DFT results

crystal & space group & functional & V/N [Å³/atom] \\
\hline
NaInO$_{2}$ & R$\bar{3}$m & HSE06 & 12.4 \\